Computed values

Cs2InAsTe [Pbcm] by r2SCAN+rVV10 -> mean surface energy of the equilibrium shape 0.28 J/m², share of the equilibrium shape on its main form of face 30 %, flatness of the equilibrium shape 1.19, elongation of the equilibrium shape 1.85, sphericity of the equilibrium shape 0.88, formation energy of a 5 nm particle -0.749 eV per atom
α-Y2TiO5 by r2SCAN (remark: without LO-TO splitting) -> highest zone-center phonon frequency 861 cm⁻¹
monoclinic PdHfF8 [C2/m, monoclinic] by r2SCAN+rVV10 -> formation energy -2.60 eV per atom
B2 MnNi by the RPA on formation and cohesion (on r2SCAN's orbitals) (remark: from α-Mn) -> formation energy by the RPA -0.19 eV per atom
Hf2ZrN2 [R-3m], neutral N vacancy by r2SCAN -> change of the net moment by a vacancy 0.00 μB
ScBC [P63/mmc], (0001) surface by r2SCAN -> work function 3.81 eV
tetragonal NaAlSi2C3 [P42/mmc, tetragonal] by r2SCAN -> density 2.86 g/cm³, energy above competing phases 208 meV/atom, cohesive energy 5.28 eV/atom
trigonal NiTc2O8 [P-3c1, trigonal] by r2SCAN+U -> shear modulus 13 GPa, Young's modulus 30 GPa